First-principles data

Formula & Symmetry & System & Functional & Remark & Electron effective mass m* [m_0] \\
\hline
Cl2HNa & Pnnm, no. 58 & [010] axis strained uniaxially by +4.5% & TASK & doubtful & 2.02 \\
Mg3InN3 & P63/mmc & - & HSE06 hybrid DFT & - & 0.75 \\
KSe4TaTl2 & I-42m, no. 121 & lattice parameters set to RbTl2TaSe4 values & r2SCAN meta-GGA & doubtful & 1.07 \\
Cd2PbSeTe2 & P3m1, no. 156 & external pressure of 1 GPa & r²SCAN+SOC & - & 1.28 \\
ferroelectric LiO3Ta & R3c, no. 161 & sheared by +1.12% between the [0001] and [11-20] axes & DFT (PBEsol) & - & 0.92 \\
KNaSr2Cl6 & R3 & +0.75% uniaxial strain along [11-20] & HSE06 hybrid DFT & - & 0.44 \\
BrFSn & C2/m, no. 12 & - & TASK & - & 0.59 \\
AlO8Sc3Zn2 & R-3m, no. 166 & - & DFT (PBEsol) & - & 0.38 \\
RbKS5 & Cm & on the lattice of RbKSe5 & vdW-DF-C09 & - & 1.81 \\
C5H13N3O3 & P-1, no. 2 & (001) biaxial strain, ε = -2% & rev-vdW-DF2 & doubtful & 6.74 \\
Pb2Hg3ZnS6 & P3m1 & - & HSE06 hybrid DFT & - & 0.23 \\
Ag3AuCd2O8 & P-1 & -3.6% biaxial strain in the (010) plane & DFT (PBEsol) & - & 1.05 \\